rev-vdW-DF2 on r2SCAN+rVV10 geometries run on a-SiOₓ (x = 1.75, Si40O70 model), reaction Si-O + HCl → Si-Cl + H-O of one molecule with one Si-O bond, at one 1.64 Å bond picked for a low product, with the attacked Si bonded to 3 O and 1 Si, and the leaving O to 2 Si at an angle of 139° to the bond (remark: not checked against measurements; the glass is a bond-switching model) finished: energy of the molecule beside the bond before it reacts (relative to the free gas and the empty glass) = 0.73 eV
PBEsol run on one adsorbed H atom on an Ag(110) substrate (remark: not checked against measurements) finished: adsorption energy from the free atom (negative if bound) = -2.264 eV
r2SCAN run on a-InGaZnO (In:Ga:Zn = 3:1:1), O atom (bonded to 3 In; 3.58 Å from the defect) at an O vacancy holding one H (charge -1; as H on metal; the missing O was bonded to 2 In and 2 Zn; nearest metals Zn at 1.7 Å, In at 2.2 Å, Zn at 2.3 Å, In at 2.6 Å and Zn at 3.7 Å) (remark: such values missed their lab check; a learned potential made the glass; it may ionize in a larger cell; metals trap two of the electrons, and in HSE06 such forms are almost never as stable as charge +1) finished: quadrupole coupling C_Q of ¹⁷O = 5.26 MHz, field-gradient asymmetry η = 0.04
LAK ΔSCF on r2SCAN geometries run on amorphous In2O3, metal with a share of the trapped electrons at interstitial H (charge -1; with two electrons trapped on metals) (remark: not checked against measurements; a learned potential made the glass; most sites may ionize in a larger cell; some sites aren't minima in HSE06; most sites include a lasting rearrangement of the glass; most sites are probably less stable than at charge +1) finished: scatter (1σ) of the core-level In 3d binding-energy shift (over 63 sites where that is In) = 0.23 eV
harmonic transition-state theory on rev-vdW-DF2 run on H loss from Si3H8* to form SiH3SiHSiH3* and H* on the Si-terminated (112) facet of tetragonal-phase WSi2 already carrying 14.5 Si adatoms per nm², lateral cell area: 1.24 nm² (remark: this method missed its lab check on clean surfaces' barriers; the surface itself rearranges; the layer rearranges into a lower form than its reference; the search may have missed a lower arrangement of the layer) finished: log10 of the reaction probability per collision from the gas (300 °C) = -0.6
optB88-vdW on rev-vdW-DF2 geometries run on clean aluminum (111) surface, ordered monolayer of the carboxylic acid C12H22O2 (R-COOH → RCOO* + ½ H2, R = undec-10-enyl), 4.15 molecules/nm², 2 per cell (remark: this kind of calculation missed its lab check; such changes were mostly too negative; noisy by about 0.05 eV; a thicker slab binds a little more weakly) finished: change in work function on coating = -1.24 eV
HSE06 on r2SCAN geometries run on amorphous In-Ga-Zn oxide (In:Ga:Zn = 3:1:2), O atom (bonded to 1 In, 1 Ga and 1 Zn; 3.45 Å from the defect) at an O vacancy holding one H (charge -1; as H on metal; the missing O was bonded to 1 In and 2 Zn; nearest metals Zn at 1.8 Å, Zn at 2.0 Å, In at 2.1 Å, In at 3.3 Å and Ga at 3.4 Å) (remark: such values missed their lab check; a learned potential made the glass; it may ionize in a larger cell; metals trap two of the electrons, and in HSE06 such forms are almost never as stable as charge +1) finished: quadrupole coupling C_Q of ¹⁷O = 4.63 MHz
ωB97M-V//ωB97X-D3(BJ) run on reactant complex (RC) for Sc(N(CH3)2)3 + H → Sc(CH3NCH2)(N(CH3)2)2 + H2, a gas-phase abstraction, S = 1/2 (remark: not checked against measurements) finished: enthalpy at 298 K relative to the separated reactants = -83.5 kJ/mol
LAK on r2SCAN geometries run on MgZnO2 (Pmc21) with Mo on 6.25% of the Mg sites (1.3×10²¹ cm⁻³), ordered alloy, periodic array of neutral dopants, at the undoped r2SCAN lattice, site symmetry 1, no spin-orbit coupling (remark: the same calculation in HSE06 missed its lab check; another form is close in energy, and other methods may prefer it) finished: theoretical change in the band gap (undoped host with as many electrons in jellium) = -0.011 eV, rise of the absorption edge (undoped host with as many electrons in jellium) = 1.085 eV, optical effective mass (undoped host with as many electrons in jellium) = 0.504 m_e, unscreened plasma energy (undoped host with as many electrons in jellium) = 1.90 eV
rev-vdW-DF2 run on hydroxylated monoclinic HfO2(-111), with 2.3 terminal OH and 2.3 bridging OH per nm², band of the Mo-O stretch of OH bonded to Hf and Mo (one mode per cell) at the reacting site after the step O-MoF5* + H2O → O-MoF4(OH)* + HF (earlier: MoF6 binds at O-H and loses F as HF), 1.3 nm² cell (remark: such values missed their lab check in r2SCAN+rVV10; other bonds also changed, which the equation doesn't show; the product may have lower forms) finished: harmonic wavenumber = 486 cm-1
r2SCAN run on Mo (molybdenum) (Im-3m), pair of substitutional titanium (replacing molybdenum) and interstitial boron atoms, separated by 3.50 Å, 2 host atoms adjacent to both, 6 Mo around B, 108-site supercell finished: change in the relaxation volume on pairing = 0.1 Å³, largest displacement of a host atom = 0.42 Å, Bader charge of Ti = 1.21 e, shortest Ti-Mo distance = 2.75 Å, displacement of Ti off the lattice site = 0.02 Å, Bader charge of B = -1.01 e
RPBE on r2SCAN geometries run on ZrN (zirconium mononitride) (Fm-3m), solute Rh atoms, chemical-potential range limited by precipitation of the pure elements or by vacancies forming spontaneously, without other compounds as competing phases (remark: not checked against measurements) finished: equilibrium activation energy of diffusion as an interstitial, from its most stable site (Zr-rich) = 5.55 eV, equilibrium activation energy of diffusion as an interstitial, from its most stable site (N-rich) = 6.27 eV
HSE06 ΔSCF on r2SCAN geometries run on amorphous indium zinc oxide with an atomic In:Zn ratio of 1:2, O atom (neighbours Zn at 2.00 Å (which has 3 O), Zn at 2.02 Å (4 O), In at 2.11 Å (4 O), In at 2.31 Å (6 O); 2.66 Å from the defect) at an O vacancy (charge 0; the missing O was bonded to 2 In and 2 Zn; nearest metals In at 1.8 Å, Zn at 1.8 Å, Zn at 2.5 Å, In at 2.7 Å and Zn at 3.1 Å) (remark: not checked against measurements; a learned potential made the glass) finished: core-level O 1s binding-energy shift (relative to its element's mean in the defect-free film) = 0.44 eV
HSE06 run on rutile SnO2 (P42/mnm), N on O's site next to N on O's site, charge +2, spin 1, about C1 symmetry, nucleus: Sn with 6 O at 2.04 to 2.07 Å, 4.58 Å from the atom with the most spin (remark: the isotropic part lacks core polarization) finished: isotropic ¹¹⁹Sn hyperfine coupling a = 13.9 MHz, axial ¹¹⁹Sn hyperfine coupling b (A∥ = a + 2b) = 0.48 MHz
rev-vdW-DF2 on r2SCAN+rVV10 geometries run on a-SiBCN containing 8 at.% H (Si28B24N54C8H10 cell), reaction Si-C + CH3OH → Si-OCH3 + H-C of one molecule with one Si-C bond, scission of a representative 1.9 Å bond, with 3 N and 1 C around the attacked silicon and 2 B and 2 Si around the leaving carbon, whose other bonds lie 99°, 107° and 119° from it (remark: barely checked against measurements; the glass is a bond-switching model; other bonds change too; this glass's gap and easiest reactions may be those of defects; probably about 0.2 eV too low, to judge by coupled cluster on molecules; the highest of 2 saddles) finished: transition-state energy (relative to the free gas and the empty glass) = 5.90 eV
DD-RSH-CAM run on ordered Ga0.875Al0.125As (F-43m), point defect Zn_i, chemically ordered alloy (remark: a further charge may be stable; a lower state may be missing; this method missed its lab check) finished: highest stable charge = 2 e, lowest stable charge = 0.00 e
PBE0-D3(BJ)//ωB97X-D3(BJ) run on cleavage of the AsH(NiPr2)–H bond in gas-phase AsH2(NiPr2) (remark: not checked against measurements) finished: bond dissociation energy at 0 K = 2.64 eV
G0W0@ωB97X-D3(BJ)//ωB97X-D3(BJ) run on gaseous Co(SiCl3)(CO), name: carbonyl(trichlorosilyl)cobalt (remark: not checked against measurements) finished: binding energy of occupied level 19 (counted from the highest, with levels of like energy grouped) = 20.7 eV, binding energy of occupied level 20 (counted from the highest, with levels of like energy grouped) = 24.4 eV, binding energy of occupied level 21 (counted from the highest, with levels of like energy grouped) = 25.4 eV, binding energy of occupied level 22 (counted from the highest, with levels of like energy grouped) = 36.8 eV
r2SCAN on HSE06 geometries run on α-aluminium oxide (R-3c), bismuth atom occupying an aluminum lattice site, charge +1, spin 1/2, about C3 symmetry, nucleus: Al with 6 O at 1.82 to 2.00 Å, 3.43 Å from the atom with the most spin, mean of 3 alike finished: quadrupole coupling eQVzz/h of ²⁷Al = -4.51 MHz, net spin on the atom (in its Voronoi cell) = -0.001 electrons
RPBE on r2SCAN geometries run on bare Si0.5Ge0.5(100)-p(2×2) with asymmetric dimers, one impact of a neutral 25 eV Ar atom, along the surface normal, aimed 0.1 Å off the midpoint of the widest opening between the top atoms, line of flight 0.51 Å from Ge 2.9 Å down and 1.52 Å from Ge 4.3 Å down from the top, substrate at 0 K (remark: not checked against measurements; one trajectory, not a mean; too near zero to tell its sign) finished: lasting energy change (of the relaxed slab and whatever left it, at rest, over the untouched slab and the free projectile) = 0.10 eV
detailed balance with unit sticking on rev-vdW-DF2 run on AlHF2 adsorbate on the Al/Ru-terminated RuAl(110) facet (remark: this method missed its lab check on binding energies) finished: log10 of the desorption rate constant in s⁻¹ (200 °C) = -11.2, log10 of the desorption rate constant in s⁻¹ (300 °C) = -6.4, log10 of the desorption rate constant in s⁻¹ (400 °C) = -3.0
DD-PBE0 on HSE06 geometries run on cubic diamond (carbon), point defect Ti_C, charge +1, spin 1/2, about C1 symmetry, nucleus: C with 3 C at 1.46 to 1.53 Å and 1 Ti at 1.81 Å, 1.81 Å from the atom with the most spin, the lower in isotropic coupling's size of 2 such finished: isotropic ¹³C hyperfine coupling a = 14.4 MHz, axial ¹³C hyperfine coupling b (A∥ = a + 2b) = 18.2 MHz, net spin on the atom (in its Voronoi cell) = 0.139 electrons
rev-vdW-DF2 run on bare Rh(111), ordered monolayer of the phosphonic acid C11H23O3P (R-PO(OH)2 → RPO3H* + ½ H2, R = undec-10-enyl), 4.02 molecules per nm², 1 per cell (remark: this kind of calculation missed its lab check) finished: monolayer thickness (from the uncoated surface's top atom to the molecules', not counting H) = 12.6 Å
LC-ωPBE-D3(BJ)/SMD//B3LYP-D4 run on aqueous cleavage of the Ga-O bond of [Ga(OH)3-OSi(OH)3]⁻ (a cluster model of a silicate of Ga) by HF with H3O⁺, 3 extra explicit H2O, [preassociated etchant] = 1 M, via initial coordination of the entering group to the metal (remark: this method missed its lab check; includes the metal's uptake of water; the metal may hold too few waters; forms with a further bridge, which can be much lower, were left out) finished: Gibbs energy of the first transition state relative to the separated reactants (Ga-F forms, 25 °C) = -21.8 kJ/mol
ωB97M-V/SMD//B3LYP-D4 with 12 explicit outer waters run on the aqueous equilibrium [Ga(C2H4NO2)2(H2O)2]⁺ + C2H4NO2⁻ ⇌ [Ga(C2H4NO2)3] + 2 H2O, ligand, in any protonation state: glycinate (remark: this method missed its lab check; the method's mean absolute error on like measurements is 2.5 log units) finished: log10 of the binding constant at 25 °C = 9.1, standard Gibbs energy of reaction at 25 °C = -51.9 kJ/mol
r2SCAN+rVV10 run on α-cristobalite SiO2(101) with a single-silanol surface concentration of 4.9 × 10¹⁴ cm⁻², reaction O-SiH2(NHtBu)* + H2O2 → O-SiH(NHtBu)(OH)* + H2O (oxidant's insertion; following O-H* + SiH2(NHtBu)2 → O-SiH2(NHtBu)* + tBuNH2; the grafted Si is bonded to one O of the surface), lateral cell size 1.63 nm² finished: length of the new Si-O bond in the product = 1.63 Å, length of the new H-O bond in the product = 0.96 Å
ωB97X-D3(BJ) run on transition state of the gas-phase abstraction WH2Cp2 + Br → WHCp2 + HBr, via the spin-doublet route finished: magnitude of the imaginary frequency = 152 cm-1, W-Br distance (additional bond between the two reactants) = 3.73 Å, W-Br Mayer bond order (additional bond between the two reactants) = 0.13, total Hirshfeld charge on the first reactant's atoms = 0.50 e, net spin population on the first reactant's atoms = 1.01
r2SCAN run on amorphous indium zinc oxide with an atomic In:Zn ratio of 1:5, O atom (bonded to 1 In and 3 Zn; 3.54 Å from the defect) at interstitial H (charge +1; as a hydroxyl; nearest metals Zn at 2.2 Å, Zn at 2.4 Å, Zn at 2.6 Å, Zn at 2.7 Å and In at 2.8 Å) (remark: not checked against measurements; a learned potential made the glass; without the cell's charged background, about 0.2 eV higher per unit of positive charge; with the core hole its sign may differ) finished: initial-state O 1s binding-energy shift (relative to its element's mean in the defect-free film) = 0.30 eV, initial-state O 1s binding-energy shift (relative to the same atom without the defect) = 0.15 eV
RPBE//rev-vdW-DF2 run on CH2CH2I on Ir(111) with 2.5 Me-amd nm⁻² preadsorbed, 1.61 nm² cell, Me-amd: N,N'-dimethylacetamidinate (remark: the same calculation in rev-vdW-DF2 missed its lab check on clean surfaces; the clean surface's cell may differ in width) finished: change in adsorption energy from the clean surface (positive if weaker) = 0.53 eV
HSE06 run on AlN (aluminum nitride), point defect Ta_Al, charge +1, spin 1/2, about Cs symmetry, nucleus: Al with 4 N at 1.86 to 1.90 Å, 3.2 Å from the atom with the most spin, mean of 2 alike (remark: the isotropic part lacks core polarization) finished: principal ²⁷Al hyperfine value (smallest in size) = 19.8 MHz, principal ²⁷Al hyperfine value (middle in size) = 20.2 MHz, principal ²⁷Al hyperfine value (largest in size) = 25.1 MHz
HSE06 run on beta-silicon nitride, point defect Re_Si, charge 0, spin 1/2, about Cs symmetry, nucleus: N with 2 Si at 1.70 to 1.72 Å and 1 Re at 1.89 Å, 1.89 Å from the atom with the most spin finished: principal ¹⁴N hyperfine value (smallest in size) = -1.86 MHz, principal ¹⁴N hyperfine value (middle in size) = -2.69 MHz, principal ¹⁴N hyperfine value (largest in size) = -2.88 MHz, core-polarization part of the isotropic ¹⁴N hyperfine coupling = 0.73 MHz
rev-vdW-DF2 run on Ru(0001) covered by a quarter monolayer of hcp-hollow O in a (2×2) structure, band of the antisymmetric Ru-O stretch of O bonded to four Ru (the lower in wavenumber of 2 such; one mode per cell) at the reacting site after the step RuCp2 → Ru(C5H5)* + C5H5*, A_cell = 1.0 nm² (remark: not checked against measurements; another conformer than in r2SCAN+rVV10; the product may have lower forms) finished: infrared intensity (per cell, field normal to the surface) = 0.0 km/mol